Calculated properties

Formula	Functional	Magnetization M [Bohr magnetons per atom]
B33 PtZr	r2SCAN meta-GGA	0.00